Simulation summary

ωB97M-V/SMD//B3LYP-D4 run on second transition state in the aqueous cleavage of the Si-H bond of Si-H at a corner of a ten-atom cage cut from silicon and capped with H, as on a (111) face (a cluster model of silicon) by OH⁻, 3 further explicit waters, etchant at 1 mol/L, associative path; at this point: Si-H breaks and 2 H transfers finished: Si-H WBO (bond to leaving group) = 0.21, IAO atomic charge at the Si centre = 0.54 e, IAO-derived partial atomic charge on the H being displaced = -0.34 e